Computed values

Crystal; Case; Theory; Remark; Shift in adsorption energy vs. the clean surface (positive if weaker) [eV]
Mo((CH3)3CN)2Cl2 adsorbed on Mo(110) precovered with 11.4 O per nm²; A = 1.75 nm²; RPBE//rev-vdW-DF2; "the same calculation in rev-vdW-DF2 missed its lab check on clean surfaces; the layer rearranges into a higher form than its reference, and a lower one may exist; it may split as it lands; an adsorbed state may be short-lived; the layer has a lower arrangement that the search missed"; 4.46
OH on EtCp-precovered Ir(111) (1.2 EtCp/nm²); A = 1.61 nm²; RPBE//rev-vdW-DF2; "the same calculation in rev-vdW-DF2 missed its lab check on clean surfaces; the clean surface's cell may differ in width"; -0.10
CH3 adsorbed on Ru(0001) precovered with 3.1 Me-amd per nm²; 1.59 nm² cell, Me-amd: N,N'-dimethylacetamidinate; optB88-vdW//rev-vdW-DF2; "the same calculation in rev-vdW-DF2 missed its lab check on clean surfaces; the clean surface's cell may differ in width"; 0.61
Si2Cl6 on Si-terminated NiSi2(111) with 15.6 Ni atoms per nm² preadsorbed; A = 1.15 nm²; RPBE//rev-vdW-DF2; "the same calculation in rev-vdW-DF2 missed its lab check on clean surfaces; it binds differently on the clean surface"; 0.13
adsorbed MoI4 on tetragonal MoSi2(112) (Si termination, 5.6 I/nm² preadsorbed); A = 1.24 nm²; RPBE//rev-vdW-DF2; "the same calculation in rev-vdW-DF2 missed its lab check on clean surfaces; the surface itself rearranges; an adsorbed state may be short-lived; it may split as it lands; the search may have missed a lower arrangement of the layer; it binds differently on the clean surface"; 2.04
SiHCl2 adsorbate on a CoSi(100) slab with Co/Si termination and 1.9 preadsorbed C5H5 per nm²; A = 1.56 nm²; rev-vdW-DF2; "this method missed its lab check on clean surfaces; the clean surface's cell may differ in width"; -0.10
SiH3Cl on Si-terminated NbSi2(10-12) with 16.3 F atoms per nm² preadsorbed; A = 1.53 nm²; rev-vdW-DF2; "this method missed its lab check on clean surfaces; the surface itself rearranges; an adsorbed state may be short-lived; it may split as it lands; the layer has a lower arrangement that the search missed; may include a further rebuilding of the surface; it binds differently on the clean surface"; 0.73
Ni(CH3CH(CH3)NCHCHNC(CH3)CH3)(iPr-dad) adsorbed on Ni/Si-terminated NiSi(111) precovered with 13.0 Si per nm²; 1.54 nm² cell, iPr-dad: 1,4-diisopropyl-1,4-diazabutadiene; RPBE//rev-vdW-DF2; "the same calculation in rev-vdW-DF2 missed its lab check on clean surfaces; the surface itself rearranges; the search may have missed a lower arrangement of the layer; the clean surface was searched harder than the layer"; 1.14
MoF5 on Si-terminated Mo3Si(110) with 5.2 I atoms per nm² preadsorbed; A = 1.35 nm²; RPBE//rev-vdW-DF2; "the same calculation in rev-vdW-DF2 missed its lab check on clean surfaces; an adsorbed state may be short-lived"; 1.33
SiH2Cl2 on Si-terminated CoSi2(111) with 5.4 Co atoms per nm² preadsorbed; A = 1.12 nm²; r²SCAN+rVV10//rev-vdW-DF2; "the same calculation in rev-vdW-DF2 missed its lab check on clean surfaces; may include the slab's own magnetism; an adsorbed state may be short-lived; it may split as it lands; it binds differently on the clean surface"; -2.11
CH3O adsorbed on the Rh(111) surface with 1.9 preadsorbed acetylacetonate ligands per nm²; 1.57 nm² cell, acac: acetylacetonate; r²SCAN+rVV10//rev-vdW-DF2; "the same calculation in rev-vdW-DF2 missed its lab check on clean surfaces; the slab's lower magnetic state isn't used; the clean surface's cell may differ in width"; 0.00
SiH3N(CH3)2 adsorbed on Si-terminated IrSi(011) (axes b < a < c) precovered with 3.8 N(CH3)2 per nm²; A = 1.57 nm²; rev-vdW-DF2; "this method missed its lab check on clean surfaces; the layer rearranges into a higher form than its reference, and a lower one may exist; it may split as it lands; a pose with a barely broken bond is lower; an adsorbed state may be short-lived"; 1.00
Ni(cyclo[C(CHCH3)CHCHCHCH]) adsorbed on Ni-terminated δ-Ni2Si(100) (axes b < a < c) precovered with 15.3 Si per nm²; A = 1.05 nm²; optB88-vdW//rev-vdW-DF2; "the same calculation in rev-vdW-DF2 missed its lab check on clean surfaces; it binds differently on the clean surface"; 0.50
Al(CH3)2Cl adsorbed on Al-terminated θ-CuAl2(001) precovered with 3.8 (Cp) per nm²; 1.83 nm² cell; r²SCAN+rVV10//rev-vdW-DF2; "the same calculation in rev-vdW-DF2 missed its lab check on clean surfaces; the surface itself rearranges; an adsorbed state may be short-lived; the search may have missed a lower arrangement of the layer; the clean surface's cell may differ in width; it binds differently on the clean surface"; 0.44
Al(CH3)3 adsorbed on Al-terminated γ-TiAl(110) precovered with 6.6 I per nm²; 1.37 nm² cell; optB88-vdW//rev-vdW-DF2; "the same calculation in rev-vdW-DF2 missed its lab check on clean surfaces; the surface itself rearranges; an adsorbed state may be short-lived; may include a further rebuilding of the surface; it binds differently on the clean surface"; 0.28
AlH3(N(CH3)3) adsorbed on Al-terminated RuAl(100) precovered with 1.9 chd per nm²; 1.61 nm² cell, chd: 1,3-cyclohexadiene; optB88-vdW//rev-vdW-DF2; "the same calculation in rev-vdW-DF2 missed its lab check on clean surfaces; the clean surface's cell may differ in width"; -0.25